Computed values

(100) Ge3LaRu surface in I4mm, #107, d_slab = 8.8 Å
functional: optB88-vdW
electronic DOS in a window of about ±0.2 eV centered on the Fermi energy: 0.502 states/eV per atom

(110) InPd2Zr surface in P4/mmm, #123, d_slab = 4.8 Å
functional: PBEsol
electronic DOS in a window of about ±0.2 eV centered on the Fermi energy: 0.867 states/eV per atom

V4Ru4Ir5 in I4/m, (100) surface, 9.7 Å film
functional: PBEsol
electronic DOS in a window of about ±0.2 eV centered on the Fermi energy: 1.040 states/eV per atom

CaBi in P63/mmc, (10-10) surface, 12.6 Å film
functional: SG4
remark: doubtful
electronic DOS in a window of about ±0.2 eV centered on the Fermi energy: 0.371 states/eV per atom

(11-20) Ag3Au2La4 surface in P-3m1, #164, d_slab = 10.2 Å
functional: BLYP
electronic DOS in a window of about ±0.2 eV centered on the Fermi energy: 1.039 states/eV per atom

(100) BiTe3Y4 surface in I4/mmm, #139, d_slab = 15.3 Å
functional: r2SCAN
electronic DOS in a window of about ±0.2 eV centered on the Fermi energy: 0.453 states/eV per atom

LaPt3Sb in I4mm, (100) surface, 10.4 Å film
functional: HSE06
electronic DOS in a window of about ±0.2 eV centered on the Fermi energy: 0.368 states/eV per atom

(100) MoPt4 surface in I4/m, #87, d_slab = 9.3 Å
functional: HSE06
electronic DOS in a window of about ±0.2 eV centered on the Fermi energy: 0.591 states/eV per atom

(101) AgCu2 surface in I4/mmm, #139, d_slab = 10.6 Å
functional: r2SCAN+SOC
electronic DOS in a window of about ±0.2 eV centered on the Fermi energy: 0.288 states/eV per atom

(001) C3Nb2V2 surface in C2/m, #12, d_slab = 5.0 Å
functional: HSE06
electronic DOS in a window of about ±0.2 eV centered on the Fermi energy: 0.276 states/eV per atom

(100) Ag5Au3 surface in I-4m2, #119, d_slab = 8.1 Å
functional: PBEsol
electronic DOS in a window of about ±0.2 eV centered on the Fermi energy: 0.316 states/eV per atom

(010) Bi2GeRh3 surface in Cmc2_1, #36, d_slab = 10.1 Å
functional: r2SCAN
remark: doubtful: the cell, or its vacuum, may be too small for this result
electronic DOS in a window of about ±0.2 eV centered on the Fermi energy: 0.493 states/eV per atom